diffusion of the pair of substitutional Si and a vacancy on Ni sites along the Σ7 (321)[-111] symmetric tilt grain boundary in CsCl-type NiAl by RPBE (remark: not checked against measurements; the defect's lowest form includes an antisite, and might come apart) → segregation energy from the same defect in bulk NiAl (negative if bound) -1.14 eV